Computed values

aqueous conversion of [Fe(C2H8N2)(OH)(H2O)3]⁺ (distorted octahedral, quintet, ligand bound by 2 amine N) to [Fe(C2H8N2)(OH)(H2O)]⁺ (tetrahedral, quintet, ligand bound by 2 amine N), balanced by liquid water; ligand, in any protonation state: ethylenediamine / LC-ωPBE-D3(BJ)/SMD//B3LYP-D4 with no outer waters (remark: not checked against measurements) / ΔG° at 25 °C: -6.2 kJ/mol
amorphous Si2N2O with 1.7 NH2, 3.4 OH and 3.4 NH per nm², etch step (*N)(*O)2Si(NH2) + HF(g) + NH3(g) → (*N)(*O)SiF(NH2) + *OH + NH3(g) (HF breaking the Si-O back bond, with NH3 as the proton's relay), at the Si that starts bonded to O at 1.63, O at 1.64, N at 1.71 and N at 1.72 Å, whose 1.63 Å bond breaks, 1.18 nm² cell / RPBE//r2SCAN+rVV10 (remark: not checked against measurements; one patch of a glass that a learned potential made; one site of one small amorphous model; the surface is metastable, as it has a lower form) / ΔEr for the most favorable site identified (isolated reactants → isolated products): -0.09 eV
amorphous In-Zn oxide (In:Zn = 5:1), Zn atom (bonded to 4 O; 3.24 Å from the defect) at interstitial H (charge -1; as a hydroxyl; nearest metals In at 2.4 Å, In at 2.7 Å, In at 2.8 Å, In at 2.8 Å and Zn at 3.2 Å) / HSE06 on r2SCAN geometries (remark: such values missed their lab check; a learned potential made the glass; it may ionize in a larger cell; metals trap two of the electrons, and in HSE06 such forms are almost never as stable as charge +1; includes a lasting rearrangement of the glass) / ⁶⁷Zn NMR quadrupolar coupling parameter C_Q: -24.0 MHz
N interstitial at the metastable configuration of the coincidence-lattice interface between Al-terminated θ-CuAl2(001) and Ta-terminated WC-type TaN(0001), areal solute density 1/1.08 nm⁻², commensurate 3:15 surface cells, θ = 15°, ε(TaN) = 0.1%, -3.7% / RPBE (remark: the same calculation in r2SCAN missed its lab check; an idealized interface, with no sites tried inside the TaN; the clean interface may be only metastable; it's nearly two separate defects in one place; may depend strongly on the coverage; the conductor would break within itself first; the fracture surfaces are metastable) / Rice-Wang ΔW_sep per solute, solute retained on the cleaved TaN surface (< 0 embrittling): -0.88 eV
reaction CoCp2(g) + 5/7 (CH3)3CNH2(g) → Co(s) + 15/7 CpH(g) + 5/7 CH3C(CH2)NH2(g) / ωB97M(2) with measured sublimation enthalpies (remark: the same calculation in ωB97M-V missed its lab check) / ΔrH(298 K): 2.22 eV
surface reaction SiH4* → SiH3* + H* over Ru(0001) at a Me-amd coverage of 3.1 per nm², 1.59 nm² cell, Me-amd: N,N'-dimethylacetamidinate / RPBE//rev-vdW-DF2 (remark: not checked against measurements; an adsorbed state may be short-lived; it may split as it lands) / surface reaction energy ΔE, each adsorbate in its own cell: -1.11 eV
non-crystalline Ga-Zn oxide of metal composition Ga:Zn = 1:2, O atom (neighbours Ga at 1.87 Å (which has 4 O), Zn at 2.00 Å (4 O), Zn at 2.05 Å (4 O), Zn at 2.13 Å (4 O)), sample 7, generated by quenching, no defect introduced, smeared by 1 eV, energy axis anchored to the peak position measured for ZnO / r2SCAN with a full core hole (remark: not checked against measurements; a learned potential made the glass) / X-ray absorption cross-section σ at O K-edge peak 1 of 3: 1.17 Mb / absolute height of the 2nd of 3 peaks in the oxygen K-edge absorption spectrum: 0.85 Mb / peak absorption cross section σ_peak at the oxygen K edge (3rd peak out of 3): 0.47 Mb
scandium interstitial in methylated silica glass (SiCOH) with two methyls per three silicon atoms, ensemble mean over amorphous models, lowest-energy site in each / DD-PBE0 on r2SCAN geometries (remark: not checked against measurements; the glass is a bond-switching model) / (+/2+) double donor level above the valence band: 4.88 eV / (0/+) donor level above the valence band: 6.91 eV
rutile GeO2 in P42/mnm, Fe on Ge's site, charge 0, spin 1, about D2h symmetry, nucleus: O with 3 Ge at 1.88 to 1.91 Å, 3.93 Å from the atom with the most spin, mean of 8 alike / r2SCAN on HSE06 geometries (remark: in a test radical the isotropic part was over 25% off the all-electron value) / isotropic hyperfine interaction with the oxygen-17 nucleus: -0.50 MHz / A_dip(¹⁷O) (A∥ = A_iso + 2A_dip): -0.39 MHz
MoO(OH)Cl2* + H* → MoOCl2* + H2O* on Mo/Si-terminated tetragonal MoSi2(110) / harmonic transition-state theory on rev-vdW-DF2 (remark: this method missed its lab check on barriers; the saddle is only one stage's, and another may be higher; DFT didn't follow the whole path) / log10 k_fwd (s⁻¹ per site, unit coverages) at 200 °C: -2.0 / log10 k_fwd (s⁻¹ per site, unit coverages) at 300 °C: 0.6 / log10 k_fwd (s⁻¹ per site, unit coverages) at 400 °C: 2.4 / log10 of the reverse rate constant in s⁻¹ at 300 °C, per site at unit coverages: 5.3
an O vacancy with added N near the interface of amorphous Al2O3 on amorphous InGa3Zn2O8, 5.2 Å into the amorphous Al2O3 from interface 1 / TASK (remark: one site in one model; a metastable level in HSE06; the defect moves or rebonds away from this site; includes a wider rearrangement of the stack; the same calculation in HSE06 missed its lab check) / (+5/+4) charge transition level above the a-InGa3Zn2O8 VBM: 1.07 eV
amorphous Ga2O3, O atom (neighbours Ga at 1.86 Å (which has 5 O), Ga at 1.86 Å (4 O), Ga at 1.89 Å (5 O)), defect-free, quenched sample 8, 1 eV broadening, energy scale calibrated to ZnO's measured peak / r2SCAN with a full core hole (remark: such values missed their lab check; a learned potential made the glass) / photon energy at which the O K-edge absorption cross section first reaches 0.25 Mb: 532.98 eV / spectral centroid Ec of the oxygen K-edge absorption in the range 528 to 548 eV: 539.15 eV / position of the 1st of 3 absorption peaks at the O K edge: 534.5 eV / energy of the 2nd of 3 maxima in the oxygen K-edge X-ray absorption spectrum: 537.4 eV / E_peak (O K-edge absorption, peak 3 of 3): 539.9 eV
monoclinic ZrO2 in P21/c, Mg on Zr's site next to Mg on Zr's site, in its lowest form at each charge / HSE (remark: the pair may not be bound; not checked against measurements) / lowest diagonal component of the elastic dipole tensor in its principal axes, for charge state -4 and a Fermi level at the valence band edge (positive if it swells the crystal): -4.7 eV / intermediate principal value of the elastic dipole tensor (positive = expansive) for charge state -4, Fermi level at the VBM: -1.3 eV / largest principal value of the elastic dipole tensor in charge state -4 with the Fermi level at the VBM (positive for lattice expansion): 15.1 eV
beta-Si3N4 in P63/m, Hf_Si–Ge_Si, charge -2, atom: Hf with 6 N at 1.92 to 2.71 Å, part of the defect / PBEsol ΔSCF on r2SCAN geometries (remark: such values missed their lab check, which had only other elements; the frozen core may make Hf's shifts 10 to 20% too large) / ΔEB(Hf 4f) relative to Hf_Si (q = 0): -1.15 eV
adsorbate-free GaAs(110), etch step (*As)2(*AsCl)GaCl → the surface without it + GaCl(g) (GaCl leaving; once the site has reacted with 1 Cl2), 1.35 nm² supercell / r2SCAN+rVV10 (remark: a structure isn't fully relaxed; it's only for a move to another site; the saddle may be that of another motion) / out-of-plane dipole change per cell at the transition state (relative to the surface before reaction, positive outwards): 0.08 e Å
the reactant complex of the gas-phase protolysis Ta(CH3)3Cl2 + HI → Ta(CH3)3ClI + HCl, singlet / ωB97X-D3(BJ) / r_Ta–Cl (bond cleaved in the reaction): 2.34 Å / Mayer bond order (MBO) of the Ta–Cl bond cleaved during the reaction: 1.08 / r_H–I (bond cleaved in the reaction): 1.61 Å / Mayer bond order (MBO) of the H–I bond cleaved during the reaction: 0.96 / r(Ta–I) for the bond made in the reaction: 4.32 Å / Mayer bond order (MBO) of the Ta–I bond created during the reaction: 0.06